DFT results

Y3Sc3CuSi2 (P-62m)
functional: WC
remark: doubtful: the average over energy may be far from the value at the Fermi level itself, and can even change the other way
density of states within about 0.2 eV of the Fermi energy: 1.558 states/eV per atom

LaIrZn (P-6m2), +0.8% uniaxial strain along [1-100]
functional: HSE06
density of states within about 0.2 eV of the Fermi energy: 0.407 states/eV per atom
average vF: 4.916 10⁵ m/s
strain energy per atom: -0.090 meV atom⁻¹
stress along the uniaxial loading direction (positive for tension): -0.407 GPa